Simulation summary

1. trigonal GaInSeTe [P3m1, #156]: PET-OMat-S+D3(BJ) (machine-learned potential) formation energy per atom -0.39 eV/atom